DFT results

Compound	Symmetry	System	Theory	Remark	Result
orthorhombic Pu2SOF2	I222	-	SevenNet-l3i5 (machine-learned potential)	-	formation energy from the elements -2.92 eV per atom
VAu3	Pm-3m	on the lattice of VPt3	DFT (LDA)	-	magnetic moment per atom 0.82 μB per atom
tetragonal PbNiBiF	P4/nmm	+1.5% axial strain in the [001] direction	DFT-PBEsol	-	mean ε_trans -0.706 %
monoclinic K2AgYb3S6	C2/m	-	HSE12	-	atomic volume 24.3 A^3/atom
hexagonal UIr3B2	P6/mmm	-	OFR2	-	magnetic moment per atom 0.33 μB per atom
trigonal ordered VS0.8Se1.2	P3m1	-2.4% axial strain in the [1-100] direction	r²SCAN+D3(BJ)	-	mean ε_trans 0.543 %
tetragonal MnCo	P4/mmm	-	DFT-PBEsol	not the ground state; doubtful	DOS near E_F (about ±0.2 eV) 1.182 states/eV per atom; mean magnitude of the group velocity on the Fermi surface 3.453 10⁵ m/s; maximum atom-resolved spin moment 0.841 μB; total energy with respect to the CsCl structure type -27.74 meV/atom
tetragonal Mg6FeS6O2	I4/mmm	-	PBEsol+SOC	-	maximum atom-resolved spin moment 1.858 μB; largest orbital moment magnitude on any atom 0.027 μB
rhombohedral Sc2YS	R-3m	-	DFT (LDA)	-	formation energy from the elements -1.02 eV per atom
rhombohedral SbGaSeTe2	R3m	-	DFT (LDA)	-	DOS near E_F (about ±0.2 eV) 0.205 states/eV per atom
tetragonal InMn2Rh3	P4/mmm	+0.8% axial strain in the [001] direction	LAK	-	atomic volume 15.8 A^3/atom
cubic NaLuRhSb	F-43m	-	PBE0-1/3	-	calculated band gap E_g 1.31 eV